First-principles data

Formula & Space group & Functional & Volume per atom [A^3/atom] \\
\hline
cubic Tc$_8$Sr$_7$O$_{24}$ & Pm$\bar{3}$m & r2SCAN meta-GGA & 12 \\
Ni2Au & Immm & r2SCAN meta-GGA & 13 \\
triclinic Rh$_2$BaGe$_2$As$_4$ & P1 & r2SCAN meta-GGA & 22 \\
triclinic SnCrSeO$_4$ & P1 & r2SCAN+U+rVV10 & 14 \\
orthorhombic HfSi$_3$ & Pmma & r2SCAN meta-GGA & 18 \\
trigonal silicon monobromide (SiBr) & P$\bar{3}$m1 & r2SCAN meta-GGA & 28 \\
trigonal Mo$_2$InN$_3$ & P$\bar{3}$m1 & r2SCAN meta-GGA & 12 \\
rhombohedral Ge$_3$TaSb$_{23}$Se$_{43}$ & R3 & r2SCAN+rVV10 & 35 \\